First-principles data

Calculations on glassy Ta₀.₄₂Hf₀.₃₉Al₀.₁₉O₂.₁₂ with r²SCAN+rVV10 (remark: a learned potential made the glass) yield an optical dielectric constant of 4.09 and an ε(0) of 16.8. With r²SCAN+rVV10, we obtain for glassy Si₀.₃₈Ba₀.₃₅B₀.₂₇O₁.₅₂ (remark: a learned potential made the glass) an optical dielectric constant of 2.68 and an ε(0) of 8.55. With r²SCAN+rVV10, we obtain for glassy Hf₀.₆₈Si₀.₂₁La₀.₁₁O₁.₉₄ (remark: a learned potential made the glass) an optical dielectric constant of 3.84 and an ε(0) of 17.8. With r²SCAN+rVV10, we obtain for glassy Nb₀.₇₂Ge₀.₁₄Zr₀.₁₄O₂.₃₆ (remark: a learned potential made the glass) an optical dielectric constant of 4.21 and an ε(0) of 19.9. Calculations on amorphous B53Mg47 oxynitride with 32% N with r²SCAN+rVV10 (remark: a learned potential made the glass) yield an optical dielectric constant of 2.95 and an ε(0) of 8.68. Calculations on glassy Si₀.₆₃La₀.₃₇O₁.₈₁ with r²SCAN+rVV10 (remark: a learned potential made the glass) yield an optical dielectric constant of 3.02 and an ε(0) of 11.1. Calculations on glassy Zn₀.₄₆In₀.₂₆Si₀.₁₅Ga₀.₁₃O₁.₃₄ with r²SCAN+rVV10 (remark: a learned potential made the glass) yield an optical dielectric constant of 3.74 and an ε(0) of 12.7. Calculations on glassy Ta₀.₅₅Hf₀.₄₅O₂.₂₇ with r²SCAN+rVV10 (remark: a learned potential made the glass) yield an optical dielectric constant of 4.25 and an ε(0) of 19.3. Calculations on amorphous Si86Ca8B6 oxynitride with 35% N with r²SCAN+rVV10 (remark: a learned potential made the glass) yield an optical dielectric constant of 2.82 and an ε(0) of 6.22. With r²SCAN+rVV10, we obtain for amorphous Si42Al40Zr18 oxide (remark: a learned potential made the glass) an optical dielectric constant of 2.76 and an ε(0) of 7.37. With r²SCAN+rVV10, we obtain for glassy Ta₀.₅₉Al₀.₄₁O₂.₀₉ (remark: a learned potential made the glass) an optical dielectric constant of 3.65 and an ε(0) of 12.7. With r²SCAN+rVV10, we obtain for glassy Zn₀.₅In₀.₃₁W₀.₁₉O₁.₅₄ (remark: a learned potential made the glass) an optical dielectric constant of 4.13 and an ε(0) of 14.8. Calculations on glassy Se₀.₅₃As₀.₃₃S₀.₁₄ with r²SCAN+rVV10 (remark: a learned potential made the glass) yield an optical dielectric constant of 7.73 and an ε(0) of 11.0. Calculations on amorphous Nb70Si22Ta8 oxide with r²SCAN+rVV10 (remark: a learned potential made the glass; the cells have voids) yield an optical dielectric constant of 3.94 and an ε(0) of 19.6. With r²SCAN+rVV10, we obtain for amorphous In91W9 oxide (remark: a learned potential made the glass) an optical dielectric constant of 4.51 and an ε(0) of 17.7. Calculations on amorphous Sn65Zn22W13 oxide with r²SCAN+rVV10 (remark: a learned potential made the glass) yield an optical dielectric constant of 4.27 and an ε(0) of 14.8. Calculations on glassy Si₀.₅Ge₀.₂₂Ti₀.₂₂Ba₀.₀₆O₁.₉₄ with r²SCAN+rVV10 (remark: a learned potential made the glass) yield an optical dielectric constant of 2.72 and an ε(0) of 6.72. With r²SCAN+rVV10, we obtain for glassy Sn₀.₅₇Zn₀.₄₃Ox (remark: a learned potential made the glass) an optical dielectric constant of 4.32 and an ε(0) of 16.8. Calculations on amorphous Zr81Ba19 oxide with r²SCAN+rVV10 (remark: a learned potential made the glass) yield an optical dielectric constant of 4.31 and an ε(0) of 23.4. With r²SCAN+rVV10, we obtain for glassy Hf₀.₅₁Zr₀.₂₅Al₀.₁₄Ti₀.₁O₁.₉₃ (remark: a learned potential made the glass) an optical dielectric constant of 4.48 and an ε(0) of 20.2. With r²SCAN+rVV10, we obtain for glassy lanthanum silicon oxynitride (Si/(La+Si) = 0.12, N/(N+O) = 0.18) (remark: a learned potential made the glass) an optical dielectric constant of 4.61 and an ε(0) of 26.7. With r²SCAN+rVV10, we obtain for glassy Ta₀.₇Hf₀.₂₂Nb₀.₀₈O₂.₃₉ (remark: a learned potential made the glass) an optical dielectric constant of 4.26 and an ε(0) of 18.8. Calculations on glassy S-Ge (40 at.% Ge, balance S) with r²SCAN+rVV10 (remark: a learned potential made the glass) yield an optical dielectric constant of 6.10 and an ε(0) of 11.1. With r²SCAN+rVV10, we obtain for glassy silicon aluminum oxynitride (Al/(Si+Al) = 0.33, N/(N+O) = 0.38) (remark: a learned potential made the glass) an optical dielectric constant of 3.05 and an ε(0) of 6.89. Calculations on glassy hafnium silicon oxynitride (Si/(Hf+Si) = 0.15, N/(N+O) = 0.22) with r²SCAN+rVV10 (remark: a learned potential made the glass) yield an optical dielectric constant of 4.64 and an ε(0) of 19.3. With r²SCAN+rVV10, we obtain for glassy Sb₀.₄₉Te₀.₃₂S₀.₁₉ (remark: a learned potential made the glass) an optical dielectric constant of 17.9 and an ε(0) of 49.8. With r²SCAN+rVV10, we obtain for glassy Hf$_{18.1}$Al$_{12.8}$Zr$_{4.6}$O$_{64.5}$ (remark: a learned potential made the glass) an optical dielectric constant of 3.92 and an ε(0) of 16.4. With r²SCAN+rVV10, we obtain for glassy hafnium zirconium lutetium silicon oxynitride (Zr/(Hf+Zr+Lu+Si) = 0.29, Lu/(Hf+Zr+Lu+Si) = 0.12, Si/(Hf+Zr+Lu+Si) = 0.08, N/(N+O) = 0.29) (remark: a learned potential made the glass) an optical dielectric constant of 5.14 and an ε(0) of 23.3. With r²SCAN+rVV10, we obtain for amorphous Sb19As12Te38Se31 (remark: a learned potential made the glass) an optical dielectric constant of 14.7 and an ε(0) of 36.0. With r²SCAN+rVV10, we obtain for glassy Si₀.₇₆Zr₀.₂₄Ox (remark: a learned potential made the glass; the cells have voids) an optical dielectric constant of 2.60 and an ε(0) of 6.60. With r²SCAN+rVV10, we obtain for glassy Sb-Se-Te (25 at.% Se and 25 at.% Te, balance Sb) (remark: a learned potential made the glass) an optical dielectric constant of 17.2 and an ε(0) of 59.9. Calculations on amorphous Si58Ca33Zr9 oxide with r²SCAN+rVV10 (remark: a learned potential made the glass) yield an optical dielectric constant of 2.75 and an ε(0) of 8.55.